Computed values

compound & space group & method & remark & formation energy [eV per atom] & observed \\
\hline
strontium hafnium tin oxide Sr$_2$HfSnO$_6$ & P4/mmm & PBE & - & -2.75 & - \\
gallium phosphide & R$\bar{3}$m & LDA & - & -0.29 & GaP (F-43m): formation enthalpy = -101 kJ/mol \\
CaLiO2 & P4/mmm & SevenNet-0 (machine-learned potential) & - & -1.95 & - \\
Ho-Co-Ga compound Ho$_2$Co$_3$Ga$_9$ & Cmcm & PBE & - & -0.48 & - \\
W$_3$NbS$_4$Te$_4$ & P3m1 & SevenNet-0 (machine-learned potential) & doubtful: it includes the strain energy of another functional's geometry & -0.51 & - \\
RuCoCuAl & F-43m & PBEsol & - & -0.08 & - \\
ordered ZnS$_{0.5}$Se$_{0.5}$ & Ima2 & AM05 & - & -0.70 & - \\
yttrium gallium oxide YGaO$_3$ & C2/m & TPSS & doubtful: it includes the strain energy of another functional's geometry & -2.67 & - \\
chromium manganese iron boride Cr$_4$MnFeB$_4$ & P4/m & SevenNet-l3i5 (machine-learned potential) & - & -0.48 & - \\
SnSi$_2$GeO$_8$ & P$\bar{1}$ & r2SCAN & - & -2.32 & - \\
HfO$_6$RuSr$_2$ & P4/mmm & PBE & - & -2.56 & - \\
SbAsTa$_2$O$_8$ & P1 & PBEsol & - & -2.22 & - \\
Zn$_3$S$_2$Se & P3m1 & SevenNet-l3i5 (machine-learned potential) & - & -0.77 & - \\
cubic tungsten trioxide & - & PBEsol & doubtful: it includes the strain energy of another functional's geometry & -2.19 & formation enthalpy = -843 kJ/mol, or -2.18 eV/atom (ReO3 type) \\
bismuth titanium scandium oxide Bi$_2$TiScO$_6$ & Amm2 & r²SCAN+rVV10 & doubtful: it includes the strain energy of another functional's geometry & -2.42 & - \\
aluminum oxide Al$_3$O$_4$ & Imma & RPBE & doubtful: it includes the strain energy of another functional's geometry & -2.38 & - \\
Pb3W2O9 & R-3c & SCAN & doubtful: it includes the strain energy of another functional's geometry & -1.82 & - \\
strontium lead ruthenium oxide Sr$_2$PbRuO$_6$ & P4/mmm & LDA & - & -1.95 & - \\
In$_2$AlGaP$_3$As & Amm2 & LDA & - & -0.33 & - \\
ordered Ge$_{0.125}$Si$_{0.875}$ & Pm & PBEsol & doubtful: it includes the strain energy of another functional's geometry & 0.01 & - \\
hafnium thallium aluminum arsenide HfTlAlAs$_2$ & P$\bar{4}$m2 & PET-OMat-S (machine-learned potential) & - & -0.19 & - \\
calcium indium telluride CaIn$_2$Te$_4$ & I$\bar{4}$ & PBEsol & - & -0.57 & - \\
strontium zirconium tin oxide Sr$_2$ZrSnO$_6$ & Pmm2 & SCAN & doubtful: it includes the strain energy of another functional's geometry & -3.08 & - \\
ordered PbS$_{0.5}$Se$_{0.5}$ & R$\bar{3}$m & PBEsol & - & -0.54 & - \\